DFT results

Formula; Symmetry; Functional; Result
MgVRu2; P4/mmm; WC; "D(E) averaged from about 0.2 eV below to about 0.2 eV above EF 0.683 states/eV per atom; mean Fermi speed 3.780 10⁵ m/s"
Pd2InAl; P4/mmm; vdW-DF-cx; V/N 16 Å³ per atom